First-principles data

Crystal  Space group  Theory  κ$_{ph}$,a (300 K, r2SCAN BTE) [W m-1 K-1]  Lattice thermal conductivity along the b axis at room temperature (BTE, r2SCAN) [W m-1 K-1]  c-axis lattice thermal conductivity at room temperature from the Boltzmann transport equation with r2SCAN [W m-1 K-1]  Phonon MFP at 50% of cumulative κ$_{L}$ at room temperature from the Boltzmann transport equation with r2SCAN [nm]  r2SCAN-BTE orientationally averaged lattice thermal conductivity at room temperature in the isotopically pure limit [W m-1 K-1]  Proportion of heat-carrying phonon scattering due to four-phonon interactions in an r2SCAN BTE calculation at room temperature [%]  expt.
La$_{2}$HfO$_{5}$  Pnma  r2SCAN  3.77  8.69  3.74  56.0  5.41  4.3  -
MgGa$_{2}$SnAs$_{4}$  I-42m  r²SCAN+rVV10  16.33  16.33  15.33  236.2  16.32  10.3  -
rock-salt ScN  Fm-3m  r2SCAN  39.38  39.38  39.38  46.1  39.40  5.0  thermal conductivity = 27.9 W/(m K) (cubic)
Mg$_{2}$SnGeP$_{4}$  I-4  r2SCAN  17.74  17.74  19.37  214.0  19.32  6.3  -
Y$_{2}$VO$_{4}$(AsO$_{4}$)  I-4m2  r2SCAN  8.47  8.47  11.84  34.1  9.61  5.8  -
stannite Cu$_{2}$HgSiTe$_{4}$  I-42m  r²SCAN+rVV10  2.81  2.81  2.21  83.2  2.64  22.4  -
Cd3Se2S  Cc  r²SCAN+rVV10  5.30  4.40  5.08  146.7  4.98  39.6  -
Sc3InS6  R3  r2SCAN  2.75  2.75  3.15  47.7  2.89  5.7  -
CuCdAlS$_{3}$  Cm  r2SCAN  4.94  6.93  5.09  169.8  5.80  17.7  -
monoclinic Cu$_{2}$GeS$_{3}$  -  r2SCAN  6.18  5.95  6.14  136.5  6.05  13.0  thermal conductivity = 1.2 W/(m K) (polycrystal, 298 K)
Cs$_{2}$SmReN$_{4}$  P2$_{1}$/m  r2SCAN  0.93  1.65  1.65  11.6  1.41  13.2  -
Sn$_{2}$As$_{3}$P  Pbam  r²SCAN+rVV10  2.92  1.07  17.94  50.7  7.64  8.3  -